Calculations on a Zn atom (neighbours O at 2.01, 2.04 and 2.13 Å; H at 1.76 Å; nearest metal Ga at 2.69 Å; 1.72 Å from the defect) at an O vacancy holding one H (charge 0; as H on metal; the missing O was bonded to 2 Ga and 1 Zn; nearest metals Zn at 1.7 Å, Ga at 1.9 Å, Ga at 1.9 Å, Ga at 3.1 Å and Zn at 3.3 Å) in In-Ga-Zn oxide (amorphous, 1:2:1 metal atomic ratio) with LAK on r2SCAN geometries (remark: not checked against measurements; a learned potential made the glass; it may ionize in a larger cell; the isotropic part lacks core polarization; this form is never the stable one in HSE06) yield a ⁶⁷Zn isotropic hf coupling of 138 MHz, a smallest-magnitude ⁶⁷Zn A-tensor principal component of 129 MHz, an intermediate-magnitude ⁶⁷Zn A-tensor principal component of 132 MHz and a principal value of A(⁶⁷Zn) with the largest magnitude of 153 MHz. Calculations on a Zn atom (neighbours O at 1.89, 1.94 and 1.98 Å; nearest metal Zn at 2.65 Å; 1.91 Å from the defect) at an O vacancy holding one H (charge 0; as H on metal; the missing O was bonded to 4 Zn; nearest metals Zn at 1.9 Å, Zn at 2.0 Å, Zn at 2.1 Å, Zn at 2.4 Å and Zn at 3.6 Å) in amorphous Ga-Zn oxide (Ga:Zn = 1:5) with r²SCAN (remark: not checked against measurements; a learned potential made the glass; the isotropic part lacks core polarization; this form is never the stable one in HSE06) yield a ⁶⁷Zn isotropic hf coupling of 168 MHz, a smallest-magnitude ⁶⁷Zn A-tensor principal component of 157 MHz, an intermediate-magnitude ⁶⁷Zn A-tensor principal component of 160 MHz and a principal value of A(⁶⁷Zn) with the largest magnitude of 188 MHz. Calculations on a Zn atom (neighbours O at 1.86, 1.94 and 1.98 Å; nearest metal Zn at 2.62 Å; 2.21 Å from the defect) at an O vacancy with one H 2.7 Å away (charge 0; as H on metal; the missing O was bonded to 1 In and 2 Zn; the metals nearest to the vacant site are In at 1.7 Å, Zn at 2.2 Å, Zn at 2.5 Å, Zn at 2.6 Å and Zn at 3.1 Å) in amorphous indium zinc oxide with an atomic In:Zn ratio of 1:5 with r²SCAN (remark: not checked against measurements; a learned potential made the glass; the isotropic part lacks core polarization; this form is never the stable one in HSE06) yield a ⁶⁷Zn isotropic hf coupling of 5.7 MHz, a smallest-magnitude ⁶⁷Zn A-tensor principal component of -1.5 MHz, an intermediate-magnitude ⁶⁷Zn A-tensor principal component of 1.8 MHz and a principal value of A(⁶⁷Zn) with the largest magnitude of 17.0 MHz. With LAK on r2SCAN geometries, we obtain for a Zn atom (neighbours O at 1.91, 1.93 and 2.00 Å; nearest metal Zn at 2.78 Å; 2.27 Å from the defect) at an O vacancy holding one H (charge 0; as H on metal; the missing O was bonded to 1 In and 2 Zn; nearest metals Zn at 1.6 Å, In at 2.1 Å, Zn at 2.3 Å, In at 2.9 Å and Zn at 3.4 Å) in amorphous indium zinc oxide with an atomic In:Zn ratio of 1:1 (remark: not checked against measurements; a learned potential made the glass; the isotropic part lacks core polarization; this form is never the stable one in HSE06) a ⁶⁷Zn isotropic hf coupling of 100 MHz, a smallest-magnitude ⁶⁷Zn A-tensor principal component of 90.0 MHz, an intermediate-magnitude ⁶⁷Zn A-tensor principal component of 94.0 MHz and a principal value of A(⁶⁷Zn) with the largest magnitude of 117 MHz. Calculations on a Zn atom (neighbours O at 1.85, 1.92 and 1.96 Å; nearest metal Zn at 2.73 Å; 2.33 Å from the defect) at an O vacancy holding one H (charge 0; as H on metal; the missing O was bonded to 1 In and 3 Zn; nearest metals Zn at 1.8 Å, Zn at 2.3 Å, Zn at 2.3 Å, In at 3.1 Å and Zn at 3.6 Å) in In-Ga-Zn oxide (amorphous, 2:1:2 metal atomic ratio) with HSE06 on r2SCAN geometries (remark: not checked against measurements; a learned potential made the glass; the isotropic part lacks core polarization; this form is never the stable one in HSE06) yield a ⁶⁷Zn isotropic hf coupling of 38.9 MHz, a smallest-magnitude ⁶⁷Zn A-tensor principal component of 33.0 MHz, an intermediate-magnitude ⁶⁷Zn A-tensor principal component of 36.3 MHz and a principal value of A(⁶⁷Zn) with the largest magnitude of 47.2 MHz. With LAK on r2SCAN geometries, we obtain for a Zn atom (neighbours O at 1.86, 1.96 and 2.04 Å; nearest metal Ga at 2.76 Å; 2.26 Å from the defect) at an O vacancy with one H 2.6 Å away (charge 0; as H on metal; the missing O was bonded to 1 Ga and 3 Zn; the metals nearest to the vacant site are Ga at 2.0 Å, Zn at 2.3 Å, Zn at 2.6 Å, Zn at 2.8 Å and Zn at 3.3 Å) in amorphous InGaZnO4 of low density (5.53 g/cm³) (remark: not checked against measurements; a learned potential made the glass; the structure isn't a minimum in HSE06; it may ionize in a larger cell; the isotropic part lacks core polarization; this form is never the stable one in HSE06) a ⁶⁷Zn isotropic hf coupling of 132 MHz, a smallest-magnitude ⁶⁷Zn A-tensor principal component of 125 MHz, an intermediate-magnitude ⁶⁷Zn A-tensor principal component of 127 MHz and a principal value of A(⁶⁷Zn) with the largest magnitude of 143 MHz. Calculations on a Zn atom (neighbours O at 1.91, 1.93, 2.07 and 2.11 Å; nearest metal Zn at 2.88 Å; 6.22 Å from the defect) at an O vacancy holding one H (charge 0; as H on metal; the missing O was bonded to 1 In, 1 Ga and 2 Zn; nearest metals Ga at 1.9 Å, Zn at 2.0 Å, Zn at 2.3 Å, In at 2.8 Å and Ga at 3.6 Å) in amorphous In-Ga-Zn oxide (In:Ga:Zn = 1:3:6) with LAK on r2SCAN geometries (remark: not checked against measurements; a learned potential made the glass; it may ionize in a larger cell; the isotropic part lacks core polarization; this form is never the stable one in HSE06) yield a ⁶⁷Zn isotropic hf coupling of 27.6 MHz, a smallest-magnitude ⁶⁷Zn A-tensor principal component of 25.6 MHz, an intermediate-magnitude ⁶⁷Zn A-tensor principal component of 26.3 MHz and a principal value of A(⁶⁷Zn) with the largest magnitude of 30.9 MHz. Calculations on a Zn atom (neighbours O at 1.90, 1.96 and 2.09 Å; nearest metal Ga at 2.57 Å; 1.41 Å from the defect) at an O vacancy (charge +1; the missing O was bonded to 2 Ga and 1 Zn; nearest metals Zn at 1.4 Å, Ga at 2.1 Å, Ga at 2.5 Å, Ga at 2.7 Å and Ga at 3.3 Å) in amorphous gallium zinc oxide with an atomic Ga:Zn ratio of 1:2 with r²SCAN (remark: not checked against measurements; a learned potential made the glass; the isotropic part lacks core polarization; this form is never the stable one in HSE06) yield a ⁶⁷Zn isotropic hf coupling of 109 MHz, a smallest-magnitude ⁶⁷Zn A-tensor principal component of 95.0 MHz, an intermediate-magnitude ⁶⁷Zn A-tensor principal component of 106 MHz and a principal value of A(⁶⁷Zn) with the largest magnitude of 125 MHz.